A pair made of nitrogen-site oxygen and aluminum-site zinc in w-AlN (charge +1, spin 1/2, about Cs symmetry, nucleus: Al with 4 N at 1.87 to 1.91 Å, 1.91 Å from the atom with the most spin) was studied in DD-PBE0 on HSE06 geometries, where its ²⁷Al quadrupolar coupling constant equals 4.36 MHz and its atomic spin population (Voronoi partitioning) equals 0.001 electrons.